We ran PBEsol+D3 on magnesium germanium phosphide [I-42d, No. 122] and found that its highest zone-center phonon frequency of the computed cell is 396.7 cm⁻¹. We ran DFT-PBEsol on a (10-10)-oriented surface of ordered Sn0.5Ge0.5 [P63mc, No. 186] (3.7 Å film with H-terminated surfaces) and found that its ionization energy is 4.82 eV. When a (110)-oriented surface of tiemannite (mercury selenide) (thickness t = 19.9 Å) is calculated with HSE06+D3(BJ), the electron affinity χ is 5.28 eV. Experiment gives Ta2O5 (phase not stated) an electron affinity of 3.2 eV. We ran HSE06@PBE on a (100)-oriented surface of tantalum pentoxide [Pmmn, No. 59] (thickness t = 3.8 Å) and found that its electron affinity χ is 3.11 eV. When a sheet of Sb4S5Se [Cm] (2 layers) is calculated with HSE06@PBE (remark: doubtful), the electron affinity χ is 4.70 eV. We ran DFT-PBE on the Va_Sb (q = 0) defect in CaZn2Sb2 [P-3m1, No. 164] (supercell size: 30 atoms, reference: pure elements) and found that its formation energy is 1.99 eV. We ran DFT-PBE on AuIn2Sn2 [C2/m] and found that its shortest interatomic distance d_min is 2.972 Å. We ran DFT-PBEsol on a (100)-oriented film of FeCoNi (t_film ≈ 12 Å, surface ∥ parent {0001}_hex) and found that its average DOS within approximately ±0.2 eV of the Fermi level is 1.273 states/eV per atom, its spin polarization near the Fermi level is -14.79 % and its maximum atom-resolved spin moment is 1.999 μB. When Si4C3Sn [Pm, No. 6] is calculated with DFT-PBEsol, the formation energy from the elements is 0.53 eV per atom. When a (100)-oriented surface of CsAuO [Cmcm, No. 63] (thickness t = 5.8 Å) is calculated with DFT-PBE, the electron affinity χ is 1.29 eV. We ran PBE+D3(BJ) on Sb2SeSTe [P2/m, No. 10] and found that its highest zone-center phonon frequency of the computed cell is 235.0 cm⁻¹, its formation energy referenced to the R-3m phases of Sb2Se2Te and Sb2S2Te is 0.536 meV atom⁻¹, its harmonic mean of the directional hole effective masses is 0.177 m_0, its Hill shear modulus is 24.25 GPa, its Young's modulus (Voigt–Reuss–Hill average) is 59.90 GPa and its Poisson's ratio (Hill) is 0.235. When the (11-20) surface of PdPtTe2 [P-3m1] (4.2 Å film) is calculated with DFT-PBEsol, the γ_surf is 0.53 J/m2. We ran PET-OMat-S (machine-learned potential) on the In_i (q = 0) defect in GaIn5N6 [P3m1, No. 156] (supercell size: 36 atoms, reference: pure elements) and found that its formation energy is 3.85 eV. Experiment gives AgCl (Fm-3m) a formation enthalpy of -127 kJ/mol (cubic, 298 K). We ran PET-OMAD-S (machine-learned potential) on rock-salt AgCl [Fm-3m] and found that its formation energy from the elements is -0.42 eV per atom. When the (001) surface of MgTa2O6 [P42/mnm] (9.2 Å film) is calculated with HSE06@PBE, the ionization energy is 8.88 eV. When a (11-20)-oriented surface of Ru4Co3 [R-3m, No. 166] (thickness t = 6.5 Å) is calculated with DFT (r2SCAN), the average DOS within approximately ±0.2 eV of the Fermi level is 1.190 states/eV per atom, the spin polarization near the Fermi level is -15.12 % and the maximum atom-resolved spin moment is 1.959 μB.